With PBEsol, we obtain for the (331) face of zirconium gold boride Zr₄Au₂B (Fd-3m) a surface energy of 2.0 J/m2.
With r²SCAN+rVV10, we obtain for the silver bismuth tin selenide AgBiSnSe₃ (P3m1) a bulk modulus of 56 GPa.